Computed values

coincidence interface of C54 TiSi2(001) with Ru(0001), matched at 1:3 surface cells, rotated by 29.9°, Ru strained by 2% and 1.4%, with a the shortest axis and c the longest
functional: r²SCAN+rVV10
remark: not checked against measurements; an idealized interface
cleavage work within the TiSi2 film or substrate, leaving its interfacial layer attached: 3.94 J m⁻²

the coincidence interface of C54 TiSi2(001) with two sheets of graphene, matched at 1:4 surface cells, rotated by 0.1°, graphene strained by -2.8% and -3.4%, with a the shortest axis and c the longest
functional: r²SCAN+rVV10
remark: not checked against measurements; an idealized interface; the partner is strained, as a thick film wouldn't be; a lower structure may exist
cleavage work within the TiSi2 film or substrate, leaving its interfacial layer attached: 3.76 J m⁻²